{"compound": "amorphous Ga-Zn oxide (Ga:Zn = 1:1)", "system": "O atom (bonded to 1 Ga and 2 Zn; 2.97 Å from the defect) (the lower in coupling of 2 such) at an O vacancy holding one H (charge +1; as H on metal; the missing O was bonded to 2 Ga and 2 Zn; nearest metals Zn at 1.8 Å, Zn at 2.0 Å, Ga at 2.5 Å, Zn at 3.0 Å and Ga at 3.0 Å)", "method": "LAK on r2SCAN geometries", "remark": "such values missed their lab check; a learned potential made the glass", "quadrupole coupling C_Q of ¹⁷O [MHz]": 4.58}
{"compound": "amorphous In-Ga oxide (In:Ga = 1:1)", "system": "In atom (neighbours O at 2.07, 2.12, 2.15, 2.20 and 2.34 Å; nearest metal Ga at 2.93 Å; 2.23 Å from the defect) at an O vacancy (charge +1; the missing O was bonded to 3 In and 1 Ga; nearest metals In at 2.1 Å, In at 2.2 Å, In at 2.5 Å, Ga at 3.2 Å and Ga at 3.2 Å)", "method": "r²SCAN", "remark": "not checked against measurements; a learned potential made the glass; this method's Ga and In couplings were 30 to 70% too small in two measured radicals; the isotropic part lacks core polarization; this form is never the stable one in HSE06", "isotropic ¹¹⁵In hyperfine coupling [MHz]": 830, "principal ¹¹⁵In hyperfine value (smallest in size) [MHz]": 802, "principal ¹¹⁵In hyperfine value (middle in size) [MHz]": 805, "principal ¹¹⁵In hyperfine value (largest in size) [MHz]": 883}
{"compound": "reaction AlH(acac)* → Al(acac)* + H* on Al/Rh-terminated RhAl(110)", "system": "acac: acetylacetonate", "method": "RPBE//rev-vdW-DF2", "remark": "an earlier saddle may be higher", "activation barrier from the adsorbed reactant [eV]": 0.12}
{"compound": "BaCu4As2", "space_group": "R-3m", "system": "geometry optimized at the r²SCAN level", "method": "HSE06 + Boltzmann transport with a constant mean free path", "remark": "the same calculation in r2SCAN missed its lab check", "apparent carrier density from the size of the mean Hall coefficient at 295 K [×10²² cm⁻³]": 0.647, "Hall mobility at 295 K per nm of mean free path [cm²/(V s)]": 2.12}
{"compound": "clean (0001)-oriented α-Al2O3 surface", "system": "surface O atom (bonded to 5 Al; 2.2 Å below the adsorbate-free surface's top heavy atom; one of 2 alike) beside reacted InMe3 (split into CH3In (on O) and 2 × CH3 (on Al)), adsorbed at an areal density of 0.73/nm²", "method": "PBEsol ΔSCF on r2SCAN+rVV10 geometries", "remark": "its lab check passed, but had no case like this; other products may be lower", "core-level O 1s binding energy (from the vacuum level of the adsorbate-free surface, calibrated to one measured line) [eV]": 535.82, "core-level O 1s binding-energy shift (relative to the substrate's own line) [eV]": 0.36}
{"compound": "β-Si3N4(0001) (NH2: 6.0 nm⁻², NH: 6.0 nm⁻²)", "system": "etch step (*N)2(*NH)GeF + HCl(g) → (*N)2GeClF···*NH2 (HCl adding across the Ge-N back bond (to *NH); Ge in place of the reacting Si atom), simulation cell of 1.50 nm²", "method": "transition-state theory on r2SCAN+rVV10", "remark": "this method missed its lab check on barriers; a higher saddle may lie on the way", "log10 of the rate of crossing the barrier in s⁻¹ (from the gas at 1 Torr, per free site, 250 °C)": 0.6, "log10 of the rate of crossing the barrier in s⁻¹ (from the gas at 1 Torr, per free site, 600 °C)": 1.4}
{"compound": "a free-standing (101) film of 5 cation layers cut from tetragonal (P42/nmc) HfO2", "system": "indexed on a 3.6 × 3.6 × 5.2 Å cell, with 5 H2O taken up on each face per 45 Å² cell", "method": "r2SCAN+rVV10", "remark": "not checked against measurements; it may have no barrier to the lower form; only metastable", "mean bond length of O bound to 3 cations (at the surface) [Å]": 2.10, "mean Bader charge of O bound to 3 cations (at the surface) [e]": -1.32, "mean bond length of O bound to 4 cations (at the surface) [Å]": 2.18, "mean Bader charge of O bound to 4 cations (at the surface) [e]": -1.34, "mean bond length of OH bound to 1 cation (at the surface) [Å]": 2.07, "mean Bader charge of OH bound to 1 cation (at the surface) [e]": -0.67}
{"compound": "H2SO4-induced rupture of the Zn–O bond of Zn(OH)(H2O)2–OZn(OH)(H2O)2 in aqueous medium (cluster representing an oxide of In, Ga, Zn or Sn, like IGZO or ITO)", "system": "with 3 extra waters treated explicitly, 1 mol L⁻¹ preassembled etchant, metal first coordinates the incoming group", "method": "ωB97M-V/SMD//B3LYP-D4", "remark": "this method missed its lab check; includes the metal's uptake of water; the metal may hold too few waters; forms with a further bridge, which can be much lower, were left out", "electronic energy of the reactant complex relative to the separated reactants [kJ/mol]": -196.8, "electronic energy of the first transition state relative to the separated reactants (Zn-O forms) [kJ/mol]": -192.8, "electronic energy of the intermediate relative to the separated reactants (with the bond whole and a new group other than water on the metal) [kJ/mol]": -210.2, "electronic energy of the second transition state relative to the separated reactants (Zn-O breaks and H transfer) [kJ/mol]": -167.3, "electronic energy of the product complex relative to the separated reactants [kJ/mol]": -177.0}
{"compound": "anatase titanium dioxide", "space_group": "I41/amd", "system": "Ni_Ti defect, lowest-energy configuration for each charge state", "method": "HSE06", "remark": "the supercell may bias an open shell's anisotropy; not checked against measurements", "lowest principal value of the elastic dipole (positive if it expands the crystal) (charge -2, Fermi level at the valence band top) [eV]": 0.4, "middle principal value of the elastic dipole (positive if it expands the crystal) (charge -2, Fermi level at the valence band top) [eV]": 9.0, "highest principal value of the elastic dipole (positive if it expands the crystal) (charge -2, Fermi level at the valence band top) [eV]": 9.0}
{"compound": "gas-phase ion-pair formation e⁻ + Te(tBu)2 → Te(tBu)⁻ + tBu⁺ + e⁻", "method": "ωB97M-V//ωB97X-D3(BJ)", "remark": "not checked against measurements", "thermochemical threshold energy at 0 K [eV]": 6.74}
{"compound": "substitutional N at the O site in a-InGaZnO with In:Ga:Zn = 3:1:1", "system": "at the oxygen site with four indium nearest neighbours at 2.10, 2.18, 2.23 and 2.40 Å prior to defect formation", "method": "HSE06 (relaxed in HSE06)", "remark": "a learned potential made the glass; not checked against measurements, and a related check on crystals missed; the RPA puts such levels lower in energy; one site in one model", "transition level below conduction band (+1/-1) [eV]": 1.14}
{"compound": "CH3C(CH3)NC(CH3)N* → CH3C(CH2)NC(CH3)N* + H* on Al/Ni-terminated NiAl(110)", "method": "RPBE//rev-vdW-DF2", "activation barrier from the adsorbed reactant [eV]": 0.84}